DFT results

Formula; Space group; System; Theory; Remark; Result
Al4TeSe2S; P3m1; I substituting for Se (site 1 of 2), 1 in 8; LDA; doubtful: the moment doesn't fit the electron count, so bands are partly filled on this k-mesh; "net spin moment of the cell 0.778 μB; largest spin moment on one atom 0.155 μB"
zinc(II) sulfide; No. 8; neutral missing Zn atom (site 6 of 7), simulation box of 42 atoms; r2SCAN; doubtful: the moment doesn't fit the electron count, so bands are partly filled on this k-mesh; "net spin moment of the cell 0.867 μB; largest spin moment on one atom 0.103 μB"
(11-20) cobalt monoaluminide surface; No. 187; 5.4 Å thick; PBEsol; doubtful; spin polarisation near the Fermi level -38.19 %
Si4GeC3; P-43m; -; revTPSS; doubtful; density of states within about 0.4 eV of the Fermi level 0.131 states/eV per atom
In2GaSe4; -; 2D sheet; PBEsol; doubtful; work function 4.1 eV
(11-20) InGaNSb surface; No. 156; 7.7 Å thick; PBE; doubtful: it includes the strain energy of another functional's geometry; surface energy 0.2 J/m²
Ti3Cu2Al; No. 59; -; EAM (force field); "doubtful: it relaxed to a cell whose proportions differ from the given one's by over 8%; without LO-TO splitting"; highest zone-center phonon 294 cm⁻¹
(10-10) VMoN2 surface; No. 164; 7.3 Å thick; r2SCAN; -; calculated band gap 0.0 eV
BaSrPb2O6; Imm2; -; HSE06@PBE; -; calculated band gap 0.8 eV
MgZnTe2; Cm; Ag substituting for Mg (site 1 of 2), 25% Ag; mBJ; -; "calculated widest gap near the Fermi level 2.342 eV; calculated gap between filled and empty levels 0.000 eV"
(010) TiNbSiGe surface; No. 8; 9.1 Å thick; r2SCAN; -; density of states within about 0.2 eV of the Fermi level 0.423 states/eV per atom
Al2InGa3N3P3; No. 157; neutral Ga on the Al site, supercell size: 36 atoms, reference: pure elements; LDA; doubtful: it includes the strain energy of another functional's geometry; formation energy 1.4 eV
(100) CoAuGeSi surface; No. 31; 3.6 Å thick; MACE-MPA-0 (machine-learned potential); -; surface energy 0.8 J/m²
(100) Ga2SeS surface; No. 31; 9.3 Å thick; PET-OMat-S (machine-learned potential); -; surface energy 0.5 J/m²
ruthenium metal; No. 225; substitutional Au, sublattice concentration 1/27; r2SCAN; -; density of states within about 0.4 eV of the Fermi level 0.982 states/eV per atom
TiPt3; -; (111) thin film, thickness of about 9 Å, with substitution of the outermost Pt by Ir; PBEsol; -; "mean distance to the nearest neighbour 2.616 Å; height between the outermost atoms 6.602 Å; distance from a replaced site to the nearest atom of the rest of the film 2.532 Å"